[r2SCAN+rVV10] otherwise H-passivated Si(001)-(2×1) surface, band of the rock of GeH3 bonded to Ge (2 modes per cell) at the reacting site after the step Ge2H6(g) → Ge2H5* + H* (at the two atoms of one dimer (bare Si and bare Si)), 2.4 nm² cell (remark: the product may have lower forms): ν̃_harm of the band's lowest-wavenumber component = 460 cm^-1, maximum harmonic wavenumber among the band's modes = 466 cm^-1
[r2SCAN+rVV10] bare α-quartz SiO2(0001) reconstructed with surface Si-O-Si bridges, band of the antisymmetric deformation of CH3 bonded to Si (6 modes per cell) at the reacting site after the step SiMe3(NMe2) → SiMe3* + NMe2*, 1.4 nm² cell (remark: such values missed their lab check in r2SCAN+rVV10; the product may have lower forms): ν̃_harm of the band's lowest-wavenumber component = 1428 cm^-1, maximum harmonic wavenumber among the band's modes = 1455 cm^-1